Within B2GP-PLYP-D3(BJ)//ωB97X-D3(BJ), the reaction Si(OH)(g) + e⁻ → Si⁺(g) + OH⁻(g) + e⁻ (remark: not checked against measurements) is found to have a 0 K thermochemical limit for the reaction of 11.28 eV.
Within ωB97M-V//ωB97X-D3(BJ), electron-impact cracking of Cr(PF3)3 gas to Cr(PF3)2⁺ + PF3 + 2e⁻ (remark: not checked against measurements; a ground state's spin is unsure) is found to have a 0 K thermochemical limit for the reaction of 6.40 eV.
Within r²SCAN-D4//ωB97X-D3(BJ), the gas-phase dissociative electron attachment e⁻ + PCl2(NHtBu) → PCl2 + NHtBu⁻ (remark: not checked against measurements) is found to have a 0 K thermochemical limit for the reaction of 2.39 eV.
Within ωB97M-V//ωB97X-D3(BJ), the gas-phase dissociative electron attachment e⁻ + Si(tBu)Cl3 → SiCl3 + tBu⁻ (remark: not checked against measurements) is found to have a 0 K thermochemical limit for the reaction of 3.87 eV.
Within PBE0-D3(BJ)//ωB97X-D3(BJ), dissociative ionization of gas-phase RuCl(OH) by electron impact to give Ru(OH)⁺ + Cl + 2e⁻ (remark: not checked against measurements) is found to have a 0 K thermochemical limit for the reaction of 11.87 eV.
Within PBE0-D3(BJ)//ωB97X-D3(BJ), the reaction MgI2(g) + e⁻ → MgI(g) + I⁻(g) (remark: not checked against measurements) is found to have a 0 K thermochemical limit for the reaction of 0.34 eV.
the reaction NHBr(g) + e⁻ → NBr(g) + H⁻(g) was studied in ωB97M-V//ωB97X-D3(BJ) (remark: not checked against measurements), where its 0 K thermochemical limit for the reaction equals 2.67 eV.
Within ωB97M-V//ωB97X-D3(BJ), the gas-phase DEA reaction e⁻ + TeBr → Te + Br⁻ (remark: not checked against measurements) is found to have a 0 K thermochemical limit for the reaction of -1.09 eV.
dissociative electron attachment to gas-phase W(CO)2(PH3) producing W(CO)(PH3)⁻ and CO was studied in PBE0-D3(BJ)//ωB97X-D3(BJ) (remark: not checked against measurements), where its 0 K thermochemical limit for the reaction equals 1.76 eV.
Within ωB97M-V//ωB97X-D3(BJ), the gas-phase dissociative electron attachment e⁻ + Mg(NH2)(OtBu) → Mg(NH2)⁻ + OtBu (remark: not checked against measurements) is found to have a 0 K thermochemical limit for the reaction of 3.16 eV.
Within r²SCAN-D4//ωB97X-D3(BJ), dissociative ionization of gas-phase ZnClI by electron impact to give ZnI⁺ + Cl + 2e⁻ (remark: not checked against measurements) is found to have a 0 K thermochemical limit for the reaction of 12.79 eV.
the gas-phase dissociative ionization e⁻ + RuCpH(CO)2 → RuCpH(CO) + CO⁺ + 2 e⁻ was studied in r²SCAN-D4//ωB97X-D3(BJ) (remark: not checked against measurements), where its 0 K thermochemical limit for the reaction equals 16.57 eV.